PBEsol run on MgCdZn₂Te₄ (Cm) finished: bulk modulus K = 44 GPa
SevenNet-l3i5 (machine-learned potential) run on Y6C3Se2S (C2/m) finished: bulk modulus K = 99 GPa
r²SCAN run on MnRuAs4 (P2/m) (remark: doubtful) finished: bulk modulus K = 110 GPa
PET-OMat-S+D3(BJ) (machine-learned potential) run on CuCNSe (R3m) finished: bulk modulus K = 49 GPa
r²SCAN run on CrMn₂Si (Fm3̄m) finished: bulk modulus K = 289 GPa
PBEsol run on La2Zn3Hg3Si2 (C2) finished: bulk modulus K = 85 GPa
PET-OMAD-S (machine-learned potential) run on K₅AuBr₄ (C2/m) finished: bulk modulus K = 15 GPa
PBEsol run on Ni4NbV3 (I4/mmm) finished: bulk modulus K = 220 GPa
HSE06 run on ordered Ba₀.₅Ca₀.₅Mg (P4/mmm) finished: bulk modulus K = 19 GPa
PET-MAD-S 1.6 (machine-learned potential) run on Ga2Al2As3Sb (Amm2) finished: bulk modulus K = 63 GPa
PET-OMat-S (machine-learned potential) run on TiPtCuIn (F4̄3m) finished: bulk modulus K = 143 GPa
PET-OMAD-S (machine-learned potential) run on SiO₂ (C222₁), at 2 GPa finished: bulk modulus K = 31 GPa; vs expt.: SiO2 (amorphous, fused silica) at ambient pressure: bulk modulus 37 GPa (approximate value)
PBEsol run on NaLiCa₂AsP (Pmm2), 1 + 1 superlattice finished: bulk modulus K = 39 GPa
PBEsol run on ZrNi₂Si₂ (I4/mmm), at 7.5 GPa finished: bulk modulus K = 217 GPa
HSE12s run on ordered Hf₀.₅Ti₀.₅Ir₃ (Fm3̄m) finished: bulk modulus K = 328 GPa
PET-OMat-S (machine-learned potential) run on Ca₄Cu₃AuGa₂ (Cm) finished: bulk modulus K = 51 GPa
PET-MAD-S 1.6 (machine-learned potential) run on Ag₂SnSeTe₂ (Cmc2₁) finished: bulk modulus K = 42 GPa
PET-MAD-S 1.6 (machine-learned potential) run on Sr₂AlVO₆ (Fm3̄m) finished: bulk modulus K = 184 GPa
PBEsol run on InAl2P3 (Pmn21) finished: bulk modulus K = 79 GPa
PBEsol run on CsNa₂Sc₃Se₆ (Cm) finished: bulk modulus K = 43 GPa
PBEsol run on LuWO4 (Cmmm) finished: bulk modulus K = 201 GPa
PBEsol run on Hf₂ZrAl₆ (P6/mmm) finished: bulk modulus K = 115 GPa
MACE-MPA-0 (machine-learned potential) run on MgZr₃As (Pm3̄m) finished: bulk modulus K = 80 GPa
PET-OMat-S (machine-learned potential) run on CaLaAuCu (P3m1) finished: bulk modulus K = 51 GPa